First-principles data

HISS predicts that a vacancy of O next to interstitial H in monoclinic HfO2 (space group P21/c) (on the O site with 3 Hf neighbours at a mean 2.08 Å, net spin 1 μB at charge +2 and 0 μB at charge +1, in a metastable form at charge +2) (remark: one charge is never the lowest (negative U); the pair isn't bound at some charges; the host also self-traps holes; such values missed their lab check) has a vertical photoionization energy (hole release from charge +2) of 1.99 eV.
DFT (r2SCAN) predicts that an yttrium–hydrogen defect pair (Y$_{Zr}$–H$_{i}$) in HfZrO$_{4}$ (HZO) (space group Pc) (total magnetization (μB): 0 for q = 0, 1 for q = -1) (remark: one charge is never the lowest (negative U); one charge would lose its carrier to a band; such energies were too low in their lab check) has a vertical photoionization energy (electron release from charge -1) of 1.06 eV.
DFT (r2SCAN) gives a titanium-site vacancy (V$_{Ti}$) in anatase titanium dioxide (space group I4$_{1}$/amd) (spin state with total moment 1 μB for defect charge -1 and 0 μB for defect charge -2, metastable form of the defect at charge -2) (remark: one charge is never the lowest (negative U); such energies were too low in their lab check) a vertical photoionization energy (electron release from charge -2) of 2.26 eV.
DFT (r2SCAN) gives Te on O's site in bixbyite In2O3 (space group Ia-3) (net spin 1 μB at charge +3 and 0 μB at charge +2, in a metastable form at charge +3) (remark: it has rearranged away from the named sites; one charge is never the lowest (negative U); the host also self-traps holes; such energies were too low in their lab check) a vertical photoionization energy (hole release from charge +3) of 1.07 eV.
DD-r2SCAN predicts that a chlorine–hydrogen defect pair (Cl$_{C}$–H$_{i}$) in 4H-silicon carbide (space group P6$_{3}$mc) (hexagonal C site, spin moment 0 μB in charge state 0 and 1 μB in charge state -1) (remark: a lower electronic state was found; depends on the cell's size; such values missed their lab check) has a vertical photoionization energy (electron release from charge -1) of 1.11 eV and a vertical emission energy if radiative (hole capture at charge -1) of 2.40 eV.